Computed values

formula & symmetry & case & functional & remark & result \\
\hline
InGaZnO$_4$ (amorphous, quench rate = 270 K/ps) & - & O atom (bonded to 1 In, 2 Ga and 1 Zn; 2.98 Å from the defect) at interstitial H (charge -1; as a hydroxyl; nearest metals Ga at 2.3 Å, Ga at 2.6 Å, In at 2.9 Å, Ga at 2.9 Å and Zn at 3.0 Å) & HSE06 on r2SCAN geometries & such values missed their lab check; a learned potential made the glass; metals trap two of the electrons, and in HSE06 such forms are almost never as stable as charge +1; includes a lasting rearrangement of the glass & nuclear quadrupole coupling constant C_Q of ¹⁷O 2.43 MHz \\
α-cristobalite SiO$_2$(101) with 4.9 Q³ silanols/nm² & - & C atom (in C16H41N4Nb; bonded to N and 3 C) of reacted Nb(NtBu)(NEt2)3 (turned into C16H41N4Nb (with H2 from the slab, on O)), surface coverage 0.61 nm⁻² & r2SCAN ΔSCF on r2SCAN+rVV10 geometries & not checked against measurements; other products may be lower & core-level C 1s binding-energy shift (relative to C bonded to N and 3 C in gaseous Nb(NtBu)(NEt2)3) 0.78 eV; initial-state part of the C 1s shift (relative to C bonded to N and 3 C in gaseous Nb(NtBu)(NEt2)3) 1.31 eV; final-state (screening) part of the C 1s shift (relative to C bonded to N and 3 C in gaseous Nb(NtBu)(NEt2)3) -0.53 eV \\
hexagonal Ru & P6$_3$/mmc, #194 & compressed along the [2$\bar{1}$$\bar{1}$0] axis, cell otherwise free to relax & r²SCAN & - & strain energy at 12% compressive strain 456.0 meV/atom \\
m-HfO$_2$ & - & $\mathrm{O_{i}}$–$\mathrm{Sn_{Hf}}$ pair, charge +2, C1 symmetry, local vibrational mode: the only one & HSE06 at r2SCAN's lattice & its lab check passed, but had no case like this; may lie within the host's longitudinal optical band & harmonic wavenumber ν̃ 960 cm-1 \\
cubic Mo & Im$\bar{3}$m, #229 & free-standing (111) nanofilm (thickness 0.73 nm), 8 atomic layers thick, top surface covered by an ordered chlorine overlayer at 5.8 atoms nm⁻², T = 300 K, current ∥ [10$\bar{1}$] & r²SCAN & not checked against measurements & ballistic conductance per unit width 5.51 G₀/nm; specific ballistic conductance G$_b$/A 0.586 ×10¹⁵ S/m²; area-normalized ballistic conductance relative to bulk 0.509; conductivity relative to bulk at the same constant relaxation time 0.145; G$_{bal}$/G$_{bal}$,clean along the same crystal direction 0.763 \\
Si(100)-(2×1):H with one H per dimer atom & - & reaction Si-H* + PH2(tBu) → Si-PH(tBu)* + H2 (PH2(tBu) = (tert-butyl)phosphine), cell footprint 1.18 nm² & ωB97M-V//r2SCAN+rVV10 & not checked against measurements; the gaseous product is hardly bound there & adsorbed-product state energy with respect to the isolated reactants -0.09 eV \\